DFT results

* KTmO2 [R-3m]: DFT-PBEsol average volume per atom 15.3 Å^3/atom
* BaZnGa2Ge [I-4m2]: SOGGA average volume per atom 21.2 Å^3/atom
* RbCoF3 [P4/mmm]: DFT-PBEsol average volume per atom 13.5 Å^3/atom
* HfTi2Te6 [P-31m]: rev-vdW-DF2 average volume per atom 27.6 Å^3/atom
* C2F6Te [P21/m]: rev-vdW-DF2 average volume per atom 14.9 Å^3/atom
* Ga4PBi3 [P-43m]: PET-MAD-S 1.6 (machine-learned potential) average volume per atom 28.8 Å^3/atom
* Sr3ZnS4 [P4/mmm]: DFT-PBEsol average volume per atom 24.4 Å^3/atom
* LiAgCu4Ga2S8 [Amm2], ε_biax = +1% in the (010) plane: DFT-PBEsol average volume per atom 18.6 Å^3/atom
* sigma-phase Ta2Al, ε_biax = -2.4% in the (001) plane: SevenNet-0 (machine-learned potential) average volume per atom 16.9 Å^3/atom
* CrPt5 [Pm], ε_[010] = -1.2%, uniaxial: HSE03 average volume per atom 15.1 Å^3/atom
* GeP2 [Pa-3]: SevenNet-0 (machine-learned potential) average volume per atom 18.1 Å^3/atom
* Ti3Ru3C4 [P3m1]: HSE03 average volume per atom 12.2 Å^3/atom